{"formula": "amorphous indium-zinc oxide (2:1 In:Zn)", "case": "O atom (bonded to 1 In and 2 Zn; 2.89 Å from the defect) at an O vacancy holding one H (charge +1; as H on metal; the missing O was bonded to 3 In and 1 Zn; nearest metals In at 2.1 Å, Zn at 2.4 Å, In at 2.6 Å, In at 2.7 Å and In at 3.0 Å)", "xc": "r²SCAN", "remark": "such values missed their lab check; a learned potential made the glass; includes a lasting rearrangement of the glass", "¹⁷O QCC (C_Q) [MHz]": 2.21, "electric-field-gradient (EFG) asymmetry η": 0.89}
{"formula": "diamond cubic Si", "case": "substitutional silver, net charge +1 e", "xc": "HSE06 (partly with r2SCAN force constants) + T-matrix", "remark": "not checked against measurements; rough, as its electronic state depends on the k-points; rough, as an atom is too loosely held to be harmonic; the force constants are rough", "frequency of the lowest phonon-scattering resonance, sharp or broad, determined from scattering phase shifts [THz]": 1.3}
{"formula": "Co(CO)4 on Al/Co-terminated CoAl(110) with 4.4 preadsorbed H atoms/nm²", "case": "0.91 nm² surface supercell", "xc": "rev-vdW-DF2", "remark": "this method missed its lab check on clean surfaces; it may split as it lands", "E_ads (negative if bound) [eV]": -3.80}
{"formula": "Ge(100)(2×1) with 0.5 ML OH and 0.5 ML H paired on each dimer, with OH confined to one side of the row", "case": "surface Ge atom (bonded to 3 Ge, and to Cl of the adsorbate; 1.7 Å below the adsorbate-free surface's top heavy atom) beside reacted Cl2 (split into Cl (on Ge) and Cl (with no bond to the surface)), 0.78 nm⁻² coverage", "xc": "r2SCAN ΔSCF on r2SCAN+rVV10 geometries", "remark": "a 3p hole stands in for the 3d one; other products may be lower", "BE(Ge 3d5/2) relative to E_vac of the surface prior to adsorption (single-line experimental calibration) [eV]": 34.37, "Ge 3d5/2 BE shift from the substrate signal [eV]": 0.52, "Ge 3d5/2 XPS shift due to initial-state effects, measured from the substrate's own peak [eV]": 0.39, "screening component of the substrate-referenced germanium 3d5/2 binding-energy shift [eV]": 0.13}
{"formula": "dissociation of adsorbed Ta(CH3)Cl2 to adsorbed TaCl2 and CH3 on N-terminated ε-TaN(10-11)", "xc": "harmonic transition-state theory on rev-vdW-DF2", "remark": "this method missed its lab check on barriers", "log10(k_f/s⁻¹) at 200 °C": 4.5, "log10(k_f/s⁻¹) at 300 °C": 5.8, "log10(k_f/s⁻¹) at 400 °C": 6.8, "log10 of the reverse rate constant in s⁻¹ at 300 °C, per site at unit coverages": 3.9}
{"formula": "antiparallel bilayer of Bi2Se3 midway between AbCaB CbAcB and AbCaB AcBaC stacking", "case": "atomic planes listed from the bottom, A/B/C for anions and a/b/c for cations", "xc": "rev-vdW-DF2", "remark": "not checked against measurements; sensitive to the choice of valence shells", "energy relative to AbCaB CbAcB stacking [meV per unit cell]": 29.07, "van der Waals gap (distance between facing atomic planes) [Å]": 2.898}
{"formula": "HCOOH* dissociation to CHOH* + O* on N(CH3)2/Mo(110) with 2.7 N(CH3)2 species/nm²", "case": "1.12 nm² surface supercell", "xc": "r2SCAN+rVV10//rev-vdW-DF2", "remark": "the same calculation in rev-vdW-DF2 missed its lab check on clean surfaces' barriers; the barrier may be too high, as the path starts above the reactants' lowest state", "intrinsic activation energy of the surface step, from the adsorbed reactant [eV]": 0.42, "reverse activation barrier from the separately adsorbed products [eV]": 1.82, "transition-state destabilization relative to the clean surface, both energies referenced to the gas (positive = less stable) [eV]": 0.14}
{"formula": "α-cristobalite SiO2(101) with 4.9 single silanols per nm²", "case": "band of the skeletal bend at CH bonded to two C and Ru (2 modes per cell) at the reacting site after the step O-H* + RuCpEt(CO)2 → O-Ru(C5H5)(CO)2* + C2H6, 1.6 nm² cell", "xc": "r2SCAN+rVV10", "remark": "not checked against measurements; the product may have lower forms", "IR intensity per cell with the field normal to the surface [km/mol]": 8.1}
{"formula": "amorphous oxide with a metal composition of In:Ga:Zn = 2:3:1", "case": "O atom (bonded to 2 In, 1 Ga and 1 Zn; 3.55 Å from the defect) at an O vacancy (charge +2; the missing O was bonded to 2 In, 1 Ga and 1 Zn; nearest metals In at 2.0 Å, Zn at 2.0 Å, In at 2.4 Å, Ga at 2.6 Å and Ga at 3.6 Å)", "xc": "r²SCAN", "remark": "not checked against measurements; a learned potential made the glass; without the cell's charged background, about 0.2 eV higher per unit of positive charge; with the core hole its sign may differ", "initial-state O 1s core-level binding energy shift relative to the O average in the defect-free film [eV]": 0.28, "initial-state chemical shift of the O 1s XPS binding energy from the same atom's defect-free value [eV]": 0.21}
{"formula": "amorphous SiOₓ with x = 1.75 (modelled as Si40O70)", "case": "reaction Si-Si + H2 → Si-H + H-Si of one molecule with one Si-Si bond, at one 2.35 Å bond picked as typical, with the attacked Si bonded to 3 O and 1 Si, and the leaving Si to 3 O and 1 Si at angles of 105°, 112° and 116° to the bond", "xc": "r2SCAN on r2SCAN+rVV10 geometries", "remark": "not checked against measurements; the glass is a bond-switching model", "reactant complex energy with respect to the isolated molecule and the empty glass [eV]": -0.02}
{"formula": "protonolysis reaction ScClF2(g) + HF(g) → ScF3(g) + HCl(g)", "xc": "ωB97X-D3(BJ)", "Sc–F internuclear separation for the new bond in the first-listed product [Å]": 1.85, "Mayer bond order of the new Sc-F bond in the first product": 0.88, "charge on Sc in the first product from Hirshfeld population analysis [e]": 0.99, "distance between the newly bonded H and Cl atoms in the second product [Å]": 1.28, "Mayer bond order of the second product's new hydrogen–chlorine bond": 0.99}
{"formula": "isolated C adatom on Zr(0001)", "xc": "GGA-PBEsol", "remark": "not checked against measurements; one such structure, met by chance", "adsorption energy from the free atom, once it has entered or rearranged the surface [eV]": -9.864}
{"formula": "amorphous InGaZnO4", "case": "reaction In-O + HF → In-F + H-O of one molecule with one In-O bond, at one 2.13 Å bond picked as typical, with the attacked In bonded to 6 O, and the leaving O to 1 Ga and 2 In at angles of 98° and 136° to the bond", "xc": "r2SCAN+rVV10", "remark": "this method missed its lab check on reaction energies; a learned potential made the glass; other bonds change too; the search is unsure in glasses with a metal; the molecule falls apart with no barrier; the attacked bond doesn't fully break", "ΔE_r with respect to the isolated gas molecule and the empty glass host (exothermic if < 0) [eV]": -0.73}
{"formula": "rutile SnO2", "sg": "#136", "case": "hydrogen-indium pair (H_i–In_Sn), charge +1, spin 1/2, about C1 symmetry, nucleus: Sn with 6 O at 2.00 to 2.17 Å, 2.17 Å from the atom with the most spin", "xc": "r2SCAN on HSE06 geometries", "remark": "the isotropic part lacks core polarization", "isotropic ¹¹⁹Sn hyperfine coupling constant A_iso [MHz]": 124, "anisotropic ¹¹⁹Sn hyperfine coupling constant b (A∥ = a + 2b) [MHz]": 4.22}
{"formula": "cation-codoped polar orthorhombic HfO2 containing Sr (3.12% of cation sites) and Mo (3.12% of cation sites)", "case": "stress-free, one Hf30SrMoO64 SQS, homogeneous ferroelectric reversal, oxygen shifting across the cation planes via the Pbcm phase", "xc": "DFT-LDA", "remark": "the same calculation in r2SCAN+rVV10 missed its lab check; real films switch at far lower fields", "intrinsic switching field from the maximum slope of the energy path, forward [MV/cm]": 18.7, "intrinsic coercive field for backward switching, from the steepest slope of the energy path [MV/cm]": 20.7}
{"formula": "reaction Ru(acac)2(CO)2(g) + AlCl3(g) + 7/2 H2(g) → RuAl(s) + CH3CCC(CH3)O(g) + CH3CHO(g) + CH3CCH(g) + 2 CO(g) + 3 HCl(g) + 2 H2O(g)", "case": "acac: acetylacetonate", "xc": "optB88-vdW//rev-vdW-DF2", "remark": "this method missed its lab check, putting depositions too far uphill", "E_elec(products) − E_elec(reactants) [eV]": 8.06, "Gibbs free energy of reaction at 200 °C and 1 bar partial pressure of each gas [eV]": 4.07, "Gibbs free energy of reaction at 300 °C and 1 bar partial pressure of each gas [eV]": 3.25, "Gibbs free energy of reaction at 400 °C and 1 bar partial pressure of each gas [eV]": 2.45}
{"formula": "the reaction Ru(cyclo[C(C(CH3)2)CHCHC(CH3)CHCH])* → Ru* + cyclo[C(C(CH3)2)CHCHC(CH3)CHCH]* on Ru(0001)", "xc": "harmonic transition-state theory on r2SCAN+rVV10//rev-vdW-DF2", "remark": "the same calculation in rev-vdW-DF2 missed its lab check on barriers; an adsorbate's ring lies on the surface, and has nearly left its metal; the barrier may be too low, as DFT didn't follow the whole path", "log10(k_f/s⁻¹) at 200 °C": 7.2, "log10(k_f/s⁻¹) at 300 °C": 8.0, "log10(k_f/s⁻¹) at 400 °C": 8.5}
{"formula": "zinc-blende GaP", "sg": "F-43m", "case": "Te on P's site next to a vacancy of Ga, charge +1, spin 3/2, about C3v symmetry, nucleus: P with 4 Ga at 2.35 to 2.38 Å, 6.68 Å from the atom with the most spin, mean of 3 alike", "xc": "DD-PBE0 on HSE06 geometries", "remark": "the ground state is unsure; the isotropic part lacks core polarization", "isotropic hfcc a(³¹P) [MHz]": 5.00, "dipolar ³¹P hyperfine coupling T (A∥ = A_iso + 2T) [MHz]": 1.81}
{"formula": "amorphous Si3N4 with 4.3 NH2 and 4.3 NH per nm²", "case": "etch step (*N)2(*NH)SiF + H2O(g) → (*N)2SiF(OH)···*NH2 (H2O adding across the Si-N back bond (to *NH)), at the Si that starts bonded to F at 1.61, N at 1.70, N at 1.78 and N at 1.82 Å, 1.16 nm² cell", "xc": "rev-vdW-DF2//r2SCAN+rVV10", "remark": "r2SCAN+rVV10 missed its lab check on barriers; its edge-sharing tetrahedra may be unusually reactive; one patch of a glass that a learned potential made; one site of one small amorphous model; the surface is metastable, as it has a lower form", "barrier height ΔE‡ above the adsorbed pre-reaction complex [eV]": 2.19, "ΔE_TS vs. isolated reactants [eV]": 1.55}
{"formula": "polar orthorhombic Hf0.25Zr0.75O2 (space group 29) with cation-site Ga at 12.5% and compensating O vacancies on 3.12% of the O sublattice", "case": "stress-free, one Zr21Hf7Ga4O62 SQS, homogeneous ferroelectric reversal, oxygen shifting across the cation planes via the Pbcm phase", "xc": "GGA-PBEsol", "remark": "not checked against measurements; the polar phase is strongly distorted; includes an atom's hop to another site", "polarization switching barrier [meV per formula unit]": 137.0, "E_reversed − E_initial (dopants fixed in place) [meV per formula unit]": 17.0, "P_s = ΔP/2 along the c axis [μC/cm²]": 76.2}
{"formula": "surface step Si3H8* + F* → SiH3SiH2SiH2* + HF* on the Si/Ti-terminated (131) surface of C54 TiSi2, indexed with a < b < c", "xc": "RPBE//rev-vdW-DF2", "remark": "not checked against measurements; a bond is so stretched that an adsorbate may be little more than its pieces", "reaction energy with each species adsorbed separately [eV]": 0.71}
{"formula": "gaseous Ti(CF3)Cl3", "case": "name: trichloro(trifluoromethyl)titanium", "xc": "binary-encounter-Bethe (BEB) theory on Hartree-Fock orbitals with an ωB97M-V threshold", "remark": "not checked against measurements", "total electron-impact ionization cross section Q_ion(12 eV) [Å²]": 0.0388, "total electron-impact ionization cross section Q_ion(15 eV) [Å²]": 0.667}
{"formula": "NbAl3", "sg": "I4/mmm", "case": "Sc on Nb's site", "xc": "PBEsol on r2SCAN geometries", "remark": "not checked against measurements", "solution energy of Sc relative to bulk Sc and bulk Nb [eV]": 0.44}
{"formula": "the aqueous cleavage of the Si-H bond of SiH2(GeH3)-H (a cluster model of SiGe) by HF2⁻ with NH4⁺", "case": "3 further explicit waters, etchant at 1 mol/L, its parts already together, associative path", "xc": "LC-ωPBE-D3(BJ)/SMD//B3LYP-D4", "remark": "this method missed its lab check", "maximum Gibbs energy rise from the reactants or any minimum to a later transition state at 25 °C [kJ mol⁻¹]": 79.6, "log₁₀(k_TST/s⁻¹) per bond (25 °C, [preassociated etchant] = 1 M)": -1.1}
{"formula": "ZrO2(-111) (monoclinic, hydroxylated, bridging OH at 4.5 nm⁻²)", "case": "C atom (bonded to 3 H and In; 1.3 Å above the adsorbate-free surface's top heavy atom) of intact adsorbed InMe3, 0.75 nm⁻² coverage", "xc": "PBEsol ΔSCF on r2SCAN+rVV10 geometries", "remark": "its lab check passed, but had no case like this; a bond of the surface opens", "BE(C 1s) relative to E_vac of the surface prior to adsorption (single-line experimental calibration) [eV]": 288.14}
{"formula": "monoclinic HfO2", "sg": "#14", "case": "vacancy-carbon pair (V_O–C_O), at O sites with 4 Hf neighbors (average 2.20 Å) and 3 Hf neighbors (average 2.08 Å), spin moment 0 μB in the 0 charge state and 1 μB in the -1 charge state", "xc": "HSE", "remark": "the host also self-traps holes; such values missed their lab check", "full width at half maximum of the emission band at 0 K for hole capture at charge -1 [eV]": 0.49}
{"formula": "pristine Cu(111)", "case": "C atom (bonded to O and 2 C; one of 2 alike) of intact adsorbed 2,2,6,6-tetramethyl-3,5-heptanedione (enol), 0.67 nm⁻² coverage", "xc": "r2SCAN ΔSCF on r2SCAN+rVV10 geometries", "remark": "its lab check passed, but had no case like this", "C 1s core-level binding energy (CLBE, Fermi-level reference, aligned to one measured peak) [eV]": 285.85}
{"formula": "SrTiO3-based perovskite alloy with 1 Ca on the Sr sublattice and 1 Zr on the Ti sublattice per 8 formula units", "case": "single quasirandom supercell with P1 symmetry at zero stress, pseudocubic axes a, b, c from shortest to longest", "xc": "DFT-LDA", "remark": "not checked against measurements; the perovskite cell's tilts and polarity may come from its cation order; omits the quantum motion that keeps real SrTiO3 non-polar; includes local shifts around the defects", "site-averaged Ti polar displacement δ_a [Å]": 0.049, "site-averaged Ti polar displacement δ_b [Å]": 0.032, "average polar shift of Ti in the c direction [Å]": 0.067}
{"formula": "transition state for the gas-phase ligand-exchange reaction VOCl3 + Al(C2H5)3 → VO(C2H5)Cl2 + Al(C2H5)2Cl", "case": "2-step reaction in the singlet state, step 1", "xc": "ωB97X-D3(BJ)", "absolute frequency of the imaginary mode [cm⁻¹]": 104, "d(O–Al) of the additional bond between the reactants [Å]": 2.05, "MBO(O–Al) for the additional bond between reactants 1 and 2": 0.32, "Hirshfeld partial charge summed over the first reactant's atoms [e]": 0.14}
{"formula": "bare Ir(111)", "case": "ordered monolayer of the alcohol C18H38O (R-OH → RO* + ½ H2, R = octadecyl), 3.93 molecules per nm², 1 per cell", "xc": "rev-vdW-DF2", "remark": "this kind of calculation missed its lab check", "adlayer thickness from the outermost atom of the uncoated surface to that of the adsorbates, disregarding hydrogen [Å]": 17.2}
{"formula": "amorphous oxide with a metal composition of In:Ga:Zn = 5:1:3", "case": "O atom (bonded to 3 In and 1 Zn; 3.32 Å from the defect) at an O vacancy (charge 0; the missing O was bonded to 2 In and 2 Zn; nearest metals Zn at 1.5 Å, In at 1.9 Å, In at 2.0 Å, Zn at 2.9 Å and Zn at 3.5 Å)", "xc": "LAK on r2SCAN geometries", "remark": "such values missed their lab check; a learned potential made the glass; the structure isn't a minimum in HSE06", "¹⁷O QCC (C_Q) [MHz]": -1.23}
{"formula": "atomic I adsorbed on Ni/Si-terminated NiSi(111) precovered with 2.6 PF3 per nm²", "case": "1.16 nm² surface supercell", "xc": "r2SCAN+rVV10//rev-vdW-DF2", "remark": "the same calculation in rev-vdW-DF2 missed its lab check on clean surfaces", "E_ads (negative if bound) [eV]": -2.91, "E_ads − E_ads(clean surface), positive if weaker [eV]": 0.00}